Simulation summary

RuCu2Al [F-43m] was studied in LAK, where its theoretical E_g equals 0.00 eV.